tetragonal Au1 Cs1 F3 in I4/mmm, tetragonal by G₀W₀@r2SCAN (with r2SCAN's spin-orbit coupling added) -> computed E_g^dir (G0W0+SOC) 1.67 eV, computed G0W0+SOC direct–fundamental gap difference 0.02 eV
cubic Li1 Pd2 Sn1 in Fm-3m, cubic by r2SCAN, for the best-conducting or the mean polarisation (remark: above a zero of ε1 at 2.94 eV that is too damped to count) -> ħω_p of the lowest plasmon (most conductive polarisation or polarisation average) 12.51 eV
wurtzite BP by PBEsol, Reuss's bound at 300 K -> bulk modulus in the Reuss approximation at 300 K calculated with the PBEsol functional 165 GPa; vs experiment: BP (F-43m): bulk modulus = 173 GPa
tetragonal Ir2 Sn2 Ti2 Zn1 in P-4m2, tetragonal by r2SCAN meta-GGA -> computed Kane energy parameter of the lowest vertical band-to-band transition 0.00 eV
cubic Cs2 I6 Ni1 V1 in Fm-3m, cubic by r2SCAN+U -> minimum eigenvalue of the hole effective-mass tensor 2.72 m₀, m_h* along the heaviest direction 2.72 m₀, density of states effective mass of holes m_dh 8.97 m₀, splitting between the top two valence bands at the VBM 0.00 eV, smallest separation ΔE_min to the next band for near-edge hole states 0.00 eV, splitting between the spin-up and spin-down valence band maxima 0.01 eV
tetragonal Br5 Cs3 Hg1 in I4/mcm, tetragonal by r2SCAN+rVV10 (remark: without LO-TO splitting) -> highest phonon wavenumber at q = 0 (without LO–TO splitting) 172 cm^-1
monoclinic As1 Ga1 O4 in P21/c, monoclinic by r2SCAN+rVV10 with independent particles and HSE06's gap, at long wavelengths -> IPA birefringence Δn(0) in the static limit 0.072, independent-particle refractive index in the long-wavelength limit 1.96
hexagonal Al1 B6 Mg2 in P6/mmm, hexagonal by isotropic Eliashberg theory in r2SCAN -> r2SCAN superconducting transition temperature from isotropic Eliashberg theory 2.0 K
BiRhO3 in Cmcm by r2SCAN meta-GGA -> mean atomic volume 12.2 A^3/atom
monoclinic La2 O12 W3 in C2/c, monoclinic by HSE06 hybrid DFT -> computed lowest direct bandgap 5.43 eV
cubic Cd4 Pd1 in Im-3m, cubic by r2SCAN meta-GGA -> mass per unit volume 7.69 g/cm³, E_coh per atom 1.86 eV atom⁻¹, DOS at the Fermi level 0.26 per eV per atom
monoclinic Hg1 I2 O2 Sr2 in C2/m, monoclinic by G0W0 with spin-orbit coupling -> computed electronic band gap 4.71 eV